DFT results

According to r2SCAN, a dilute C solute on S's site in rock-salt ScS (space group Fm-3m) has an enthalpy of solution at saturation of 0.10 eV and a volume difference relative to the pure host of -6.2 Å³ per solute atom.
According to r2SCAN, a dilute Ga solute in Nb5Si3 (space group P63/mcm) (remark: it replaces Si) has an enthalpy of solution at saturation of 0.59 eV and a volume difference relative to the pure host of 2.6 Å³ per solute atom.